Computed values

compound; system; method; remark; d_min(Hf_ads-Au_surf) [angstrom]
Hf(NMe2)4 adsorbed on bare Au(111); coverage 0.86 per nm², intact; rev-vdW-DF2; the real surface's reconstruction is left out; 3.21